Crystal & Space group & System & Functional & Remark & Result \\
\hline
Au2AgZn & P4/mmm & neutral Au-on-Zn antisite, 32-atom cell & HSE06 & - & DOS within ~0.4 eV of E$_{F}$ 0.230 states/eV per atom \\
IrCo & R-3m & - & PBEsol & - & DOS within ~0.2 eV of E$_{F}$ 1.138 states/eV per atom; mean Fermi velocity ⟨v$_{F}$⟩ 3.921 10⁵ m/s; spin polarization P close to the Fermi level -22.86 %; largest single-site spin moment (m$_{max}$) 1.637 μ_B \\
LiO$_{6}$Ti$_{3}$ & R3 & V$_{\mathrm{Ti}}^{0}$ defect (site 3 of 3), 40-atom cell & r²SCAN+rVV10 & - & net spin magnetization integrated over the cell 0.000 μ_B; largest single-site spin moment (m$_{max}$) 0.000 μ_B \\
InIrY$_{4}$ & F$\bar{4}$3m & Ag$_{\mathrm{Ir}}$ defect, 1 in 4 & MS-B86bl & - & DOS within ~0.4 eV of E$_{F}$ 0.872 states/eV per atom \\
MoS$_{2}$Se$_{2}$W & Pmc2$_{1}$ & nanosheet, 2 layers & r²SCAN+D3(BJ) & - & average nearest-neighbor distance 2.442 Å; vertical distance between the top and bottom atoms 9.868 Å; average interlayer distance d 6.443 Å \\
F$_{6}$NiPd & R$\bar{3}$ & Pt$_{\mathrm{Ni}}$ defect, 1 in 4 & r2SCAN & - & net spin magnetization integrated over the cell 4 μ_B; largest single-site spin moment (m$_{max}$) 1.776 μ_B \\
Mg3RhCu2 & - & (110) film, about 9 Å thick & PBEsol & doubtful & DOS within ~0.2 eV of E$_{F}$ 0.640 states/eV per atom \\
MgPdSi$_{2}$Sr & I$\bar{4}$m2 & V$_{\mathrm{Pd}}^{0}$ defect, 25-atom cell & r²SCAN+rVV10 & - & DOS within ~0.4 eV of E$_{F}$ 0.308 states/eV per atom \\